Calculated properties

## TbCd2 (space group P6/mmm)
r²SCAN results
hyperbolic bandwidth: 0.00 eV
mean imaginary part of the interband dielectric function from 800 to 2500 nm: 20

## SrPd2Ga2 (space group P4/nmm)
r²SCAN results
hyperbolic bandwidth: 0.00 eV
mean imaginary part of the interband dielectric function from 800 to 2500 nm: 44

## monoclinic Sn<sub>3</sub>Pd<sub>2</sub>Mg<sub>4</sub> (space group C2/m, No. 12)
r²SCAN results
hyperbolic bandwidth: 0.00 eV
mean imaginary part of the interband dielectric function from 800 to 2500 nm: 41

## rhombohedral Cu<sub>3</sub>Ca<sub>2</sub>Si (space group R-3m, No. 166)
r²SCAN results
hyperbolic bandwidth: 0.00 eV
mean imaginary part of the interband dielectric function from 800 to 2500 nm: 42

## tetragonal IrV<sub>7</sub> (space group I4/mmm, No. 139)
r²SCAN results
hyperbolic bandwidth: 0.00 eV
mean imaginary part of the interband dielectric function from 800 to 2500 nm: 55

## SrGa2Ge (space group Pnma)
r²SCAN results
hyperbolic bandwidth: 0.00 eV
mean imaginary part of the interband dielectric function from 800 to 2500 nm: 34

## La6SbAs2S3 (space group C2/m)
r2SCAN+rVV10 results
hyperbolic bandwidth: 0.00 eV
mean imaginary part of the interband dielectric function from 800 to 2500 nm: 3.0

## Zr4NiIr (space group I422)
r²SCAN results
hyperbolic bandwidth: 0.00 eV
mean imaginary part of the interband dielectric function from 800 to 2500 nm: 54

## monoclinic Y<sub>6</sub>Sb<sub>3</sub>AsS<sub>2</sub> (space group C2/m, No. 12)
r2SCAN+rVV10 results
hyperbolic bandwidth: 0.00 eV
mean imaginary part of the interband dielectric function from 800 to 2500 nm: 2.6

## YSnBi (space group Cmcm)
r2SCAN+rVV10 results
hyperbolic bandwidth: 0.00 eV
mean imaginary part of the interband dielectric function from 800 to 2500 nm: 30

## hexagonal AgCuCa (space group P-6m2, No. 187)
r²SCAN results
hyperbolic bandwidth: 0.24 eV
mean imaginary part of the interband dielectric function from 800 to 2500 nm: 12

## tetragonal CuCoGe (space group P4/nmm, No. 129)
r²SCAN results
hyperbolic bandwidth: 0.00 eV
mean imaginary part of the interband dielectric function from 800 to 2500 nm: 40

## trigonal WTiP<sub>2</sub> (space group P-3m1, No. 164)
r²SCAN results
hyperbolic bandwidth: 0.00 eV
mean imaginary part of the interband dielectric function from 800 to 2500 nm: 35

## tetragonal Pt<sub>15</sub>PdMg<sub>4</sub> (space group P4/mmm, No. 123)
r²SCAN results
hyperbolic bandwidth: 0.00 eV
mean imaginary part of the interband dielectric function from 800 to 2500 nm: 58

## Li2AuCd2 (space group C2/m)
r²SCAN results
hyperbolic bandwidth: 0.00 eV
mean imaginary part of the interband dielectric function from 800 to 2500 nm: 24

## Sr2CuAu6Si (space group R-3m)
r²SCAN results
hyperbolic bandwidth: 0.00 eV
mean imaginary part of the interband dielectric function from 800 to 2500 nm: 25